Calculated properties

Within LDA, Au substituting for Hg in Cu2HgSiS4 (space group Pmn21) (1 in 4) (remark: doubtful: it includes the strain energy of another functional's geometry) is found to have a substitutional energy of 0.80 eV.